{"formula": "tetragonal aluminum antimonide (AlSb)", "sg": "P42/mnm", "case": "(101)-oriented surface, 11.3 Å thick film", "measured": "AlSb (zincblende, F-43m): electron affinity = 3.65 eV", "xc": "r2SCAN+D3(BJ)", "conduction band minimum below the vacuum level [eV]": 3.99}
{"formula": "(010)-oriented double perovskite Sc2MnNiO6 surface", "case": "8.0 Å thick film", "xc": "r2SCAN meta-GGA", "remark": "not the ground state", "conduction band minimum below the vacuum level [eV]": 4.77}
{"formula": "orthorhombic lanthanum tungsten nitride (La2WN4)", "sg": "Fddd", "case": "(001)-oriented surface, 13.1 Å thick film", "xc": "BEEF-vdW", "conduction band minimum below the vacuum level [eV]": 3.86}
{"formula": "(010)-oriented triclinic LiC2HO2 surface", "sg": "P-1", "case": "9.4 Å thick film", "xc": "GGA-PBEsol", "conduction band minimum below the vacuum level [eV]": 3.31}